[a collision-limit estimate on r2SCAN-D4//PBE0-D3(BJ)] gas-phase reaction SnI2 → SnI + I (remark: not checked against measurements; spin-orbit coupling is treated only roughly): log10 of an upper bound on the high-pressure rate constant in s⁻¹ (200 °C) = -12.6, log10 of an upper bound on the high-pressure rate constant in s⁻¹ (300 °C) = -7.7, log10 of an upper bound on the high-pressure rate constant in s⁻¹ (400 °C) = -4.2
[r2SCAN on r2SCAN+rVV10 geometries] amorphous SiO2 with 4.1 OH per nm², C atom (in C4H10OSi; bonded to 3 H and C) of the adsorbed product of the step O-H* + O-Si(nPr)(OMe)2* → (O)2Si(nPr)(OMe)* + MeOH (earlier: Si(nPr)(OMe)3 binds at O-H and loses OMe as MeOH), coverage 0.69 per nm² (remark: one small patch, and a learned potential made the glass; the surface is metastable, as it has a lower form; the product may have lower forms): Bader charge of C (ground state) = 0.06 e, Bader charge of C (with the core hole, counting its charge) = -1.11 e, adsorbate's gain of Bader electrons with the core hole (which overstates the charge transfer) = 0.06
[r2SCAN+rVV10] β-Si3N4(0001) with NH2 and NH coverages of 6.0 and 6.0 nm⁻², gain peak (mostly the N-H stretch of hydrogen-bonded NH2 bonded to Si) in the infrared difference spectrum (after less before, reacting groups only, field normal to the surface, 20 cm-1 line width) of the step N-H* + Hf(NEtMe)4 → N-Hf(NEtMe)3* + HNEtMe, in-plane cell area of 1.5 nm² (remark: not checked against measurements; the product may have lower forms): infrared intensity gained (per cell, as that of one line of the same height) = 69 km/mol
[LAK on r2SCAN geometries] amorphous InGaZnO4 generated with a cooling rate of 270 K/ps, In atom (neighbours O at 2.04, 2.09, 2.12 and 2.20 Å; nearest metal Ga at 3.26 Å; 2.16 Å from the defect) with the most spin in its sphere at an O vacancy (charge +1; the missing O was bonded to 2 In and 2 Zn; nearest metals Zn at 1.9 Å, In at 2.2 Å, In at 2.3 Å, Zn at 2.5 Å and Zn at 3.2 Å) (remark: a learned potential made the glass; this form is never the stable one in HSE06): net s spin on the atom (in its PAW sphere) = 0.050 electrons, net p spin on the atom (in its PAW sphere) = 0.029 electrons, net d spin on the atom (in its PAW sphere) = 0.006 electrons